{"compound": "H/Si(110) (1 H on each first-layer Si)", "system": "reaction Si-H* + Si3H8 → Si-SiH3* + SiH3(SiH3), surface cell area 1.25 nm²", "method": "r2SCAN+rVV10", "Si-Si separation at the saddle point (bond formed in the reaction) [Å]": 2.50, "Si–H separation at the saddle point for the bond that forms [Å]": 1.84, "Si–H separation at the saddle point for the bond that breaks [Å]": 2.02, "interatomic Si–Si distance at the TS for a bond that breaks [Å]": 2.45, "minimum possible magnitude of the transition state's imaginary frequency [1/cm]": 798, "zero-point vibrational energy (ZPVE) correction to the transition-state energy vs separated reactants [eV]": -0.03}